We ran HSEsol on A15 AuTi3 and found that its average DOS within approximately ±0.4 eV of the Fermi level is 0.631 states/eV per atom.
We ran DFT-r2SCAN on AlB2-type HfB2 (P6/mmm) and found that its average DOS within approximately ±0.4 eV of the Fermi level is 0.088 states/eV per atom.
When Mn substituting for Ru in SrRuNiO6 (P312) (25% Mn) is calculated with BLYP, the average DOS within approximately ±0.4 eV of the Fermi level is 0.457 states/eV per atom, the near-E_F spin polarization is 43.65 %, the net spin magnetic moment per cell is 6.974 μ_B and the largest single-site spin moment (m_max) is 1.707 μ_B.
We ran DFT-HSE06 on Hf replacing Ti in Ti3Se4 (P63/m) (1/12 substitution) (remark: doubtful: the average over energy may be far from the value at the Fermi level itself, and can even change the other way) and found that its average DOS within approximately ±0.4 eV of the Fermi level is 0.358 states/eV per atom.
We ran DFT-HSE06 on a neutral Pd-on-Ga antisite in Ba2RhPdGa (P4/nmm) (30-atom cell) and found that its average DOS within approximately ±0.4 eV of the Fermi level is 0.399 states/eV per atom.
When Co2RhFe3 (P4/mmm) is calculated with DFT-r2SCAN, the average DOS within approximately ±0.4 eV of the Fermi level is 0.562 states/eV per atom, the near-E_F spin polarization is -54.22 % and the largest single-site spin moment (m_max) is 3.266 μ_B.
When Cl replacing S in Bi2Cu2LaS2O4 (C2/m) (1/8 substitution) is calculated with rVV10 (remark: doubtful: it relaxed to a cell whose proportions differ from the given one's by over 8%), the average DOS within approximately ±0.4 eV of the Fermi level is 0.298 states/eV per atom.
We ran DFT-HSE06 on BiGaZr6 (Pm-3) and found that its average DOS within approximately ±0.4 eV of the Fermi level is 0.962 states/eV per atom.
When Hf replacing Zr in Ru7Zr4Si6 (Im-3m) (1/8 substitution) is calculated with DFT-r2SCAN, the average DOS within approximately ±0.4 eV of the Fermi level is 0.595 states/eV per atom.
We ran DFT-PBEsol on Sb substituting for Zr in AlB2-type ZrB2 (P6/mmm) (12.5% Sb) and found that its average DOS within approximately ±0.4 eV of the Fermi level is 0.162 states/eV per atom.
We ran DFT-r2SCAN on Zn replacing Au in AuSr2 (I4/mcm) (1/8 substitution) and found that its average DOS within approximately ±0.4 eV of the Fermi level is 0.772 states/eV per atom.
When SnPt2Sr5 (I4/mcm) is calculated with DFT-PBEsol, the average DOS within approximately ±0.4 eV of the Fermi level is 0.558 states/eV per atom, the polycrystalline shear modulus in the Voigt-Reuss-Hill approximation is 17.55 GPa, the Hill-averaged Young's modulus is 45.19 GPa, the elastic stiffness constant C11 is 56.54 GPa, the elastic stiffness constant C12 is 31.83 GPa and the elastic stiffness constant C13 is 24.63 GPa.
We ran DFT-r2SCAN on Bi replacing Ti (site 3 of 4) in Nb3Ti5CN7 (Cm) (1/10 substitution) and found that its average DOS within approximately ±0.4 eV of the Fermi level is 0.376 states/eV per atom.
When Mg replacing Sr in cubic perovskite FeSrO3 (1/7 substitution) is calculated with DFT-r2SCAN, the average DOS within approximately ±0.4 eV of the Fermi level is 0.167 states/eV per atom, the near-E_F spin polarization is 11.47 %, the net spin magnetic moment per cell is 27.47 μ_B and the largest single-site spin moment (m_max) is 3.321 μ_B.
When a neutral Zr-on-Si antisite in Zr3MnAl3Si2 (P-62m) (27-atom cell) is calculated with HISS, the average DOS within approximately ±0.4 eV of the Fermi level is 0.291 states/eV per atom.
We ran DFT-HSE06 on Nb3Ti (Fm-3m) and found that its average DOS within approximately ±0.4 eV of the Fermi level is 1.373 states/eV per atom.
When FeWNb14 (P4/mmm) is calculated with r2SCAN+rVV10, the average DOS within approximately ±0.4 eV of the Fermi level is 1.112 states/eV per atom.
When GaRh3CaGe (P-6m2) is calculated with DFT-HSE06, the average DOS within approximately ±0.4 eV of the Fermi level is 0.356 states/eV per atom.
When Cu substituting for Au (site 4 of 5) in MgAu14Al (P4/mmm) (1 in 28) is calculated with GAM, the average DOS within approximately ±0.4 eV of the Fermi level is 0.319 states/eV per atom.
We ran BEEF-vdW on a neutral O interstitial defect in HgSb2 (P-3m1) (27-atom supercell) and found that its average DOS within approximately ±0.4 eV of the Fermi level is 0.292 states/eV per atom.
When a neutral Ti-on-Ru antisite (next to 8 Ru and 4 Ti) in TiNbRu6 (P4/mmm) (32-atom cell) is calculated with DFT-r2SCAN, the average DOS within approximately ±0.4 eV of the Fermi level is 1.080 states/eV per atom.
We ran DFT-HSE06 on L12 SnNi3 and found that its average DOS within approximately ±0.4 eV of the Fermi level is 0.532 states/eV per atom.
When Sn8Ge7Si (P1) is calculated with DFT-PBEsol, the average DOS within approximately ±0.4 eV of the Fermi level is 0.137 states/eV per atom.
When Fe replacing Ni in Ni2Rh7 (P-31m) (1/6 substitution) is calculated with r2SCAN+rVV10, the average DOS within approximately ±0.4 eV of the Fermi level is 1.282 states/eV per atom, the near-E_F spin polarization is 2.51 %, the net spin magnetic moment per cell is 13.35 μ_B and the largest single-site spin moment (m_max) is 3.337 μ_B.
We ran HSEsol on Ga replacing Ca (6-fold site) in Ir3Ca5O12 (P-62m) (1/10 substitution) and found that its average DOS within approximately ±0.4 eV of the Fermi level is 0.266 states/eV per atom.
When ZnAu3Y4 (P4/mmm) is calculated with DFT-PBEsol, the average DOS within approximately ±0.4 eV of the Fermi level is 0.726 states/eV per atom.
We ran DFT-r2SCAN on a neutral Sr self-interstitial in AuSr6N (C2/m) (32-atom supercell) and found that its average DOS within approximately ±0.4 eV of the Fermi level is 0.737 states/eV per atom.
When In replacing Rh in RhSr3N3 (P63/m) (1/4 substitution) is calculated with v2-sregTM, the average DOS within approximately ±0.4 eV of the Fermi level is 0.615 states/eV per atom.
When Ga6Cd3ZnLi2Ba3 (C2) is calculated with DFT-PBEsol, the average DOS within approximately ±0.4 eV of the Fermi level is 0.550 states/eV per atom and the ΔH_mix relative to BaZnCdGa2 (Imm2) and BaLiCdGa2 (Imm2) is -0.188 meV/atom.
We ran DFT-r2SCAN on As replacing Mo in A15 Mo3Ge (Pm-3n) (1/24 substitution) and found that its average DOS within approximately ±0.4 eV of the Fermi level is 0.499 states/eV per atom.
We ran DFT-r2SCAN on AlCu4La (Cmmm) and found that its average DOS within approximately ±0.4 eV of the Fermi level is 0.502 states/eV per atom.
When a neutral Pd-on-Ag antisite in PdAu9Ag2 (P4/mmm) (24-atom cell) is calculated with DFT-HSE06, the average DOS within approximately ±0.4 eV of the Fermi level is 0.248 states/eV per atom.